Simulation summary

| compound | space group | theory | result |
|---|---|---|---|
| Fe₈Ga intermetallic | I4/mmm, no. 139 | r²SCAN+rVV10 | crystal density 8.07 g cm⁻³; energy relative to the most stable decomposition products 18 meV atom⁻¹; E_coh 4.76 eV/atom; N(E_F) 0.54 per eV per atom |
| yttrium magnesium silicide YMg₂Si₂ | P3̄m1, no. 164 | r²SCAN | crystal density 2.84 g cm⁻³; energy relative to the most stable decomposition products 132 meV atom⁻¹; E_coh 3.73 eV/atom; N(E_F) 0.40 per eV per atom |
| BeZn₇Te₈O₃₂ | C2, no. 5 | r²SCANh | enthalpy of formation -1.28 eV/atom |
| sodium copper oxide NaCu₆O₈ | Fm3̄m, no. 225 | r²SCAN | maximum atomic magnetic moment μ_max 0.32 Bohr magnetons; magnetic polarization J 0.19 T; magnitude of the spin polarization at the Fermi level 68 %; energy gain of the FM state over the most stable alternative spin configuration 5 meV per magnetic atom |